## Ag4CuNiAl2Te8 (C2)
DFT-LDA results
remark: doubtful: it includes the strain energy of another functional's geometry
excess enthalpy over a mechanical mixture of I-4 Ag<sub>2</sub>CuAlTe<sub>4</sub> and I-4 Ag<sub>2</sub>NiAlTe<sub>4</sub>: -1.385 meV/atom